DFT results

With rev-vdW-DF2, we obtain for Al/Ni-terminated NiAl(110) with adsorbed Al(CH3)2Cl2 a minimum adsorbate–surface Cl–Al distance of 2.42 angstrom, an intramolecular Al–C bond length of the adsorbed species of 1.95 angstrom and an intramolecular Al–Cl bond length of the adsorbed species of 2.32 angstrom.

With r2SCAN+rVV10, we obtain for SiCl4 on clean amorphous Al2O3 (molecular adsorption, coverage 0.90 nm⁻²) (remark: one small patch, and a learned potential made the glass; at best metastable, as a reacted form is lower in r2SCAN+rVV10) a shortest Cl-Al bond length between adsorbate and surface of 2.75 angstrom and a largest Δr(Si–Cl) upon adsorption of 0.055 angstrom.